First-principles data

gas-phase dissociative ionization e⁻ + Ti(NHMe)(NMe2)3 → Ti(NMe2)3 + NHMe⁺ (rearranged) + 2 e⁻
functional: ωB97M-V//ωB97X-D3(BJ)
remark: not checked against measurements
thermochemical threshold energy at 0 K: 9.40 eV